| crystal | symmetry | theory | net magnetic moment [μB/atom] |
|---|---|---|---|
| H4I5NSn2 | #23 | r²SCAN | 0.00 |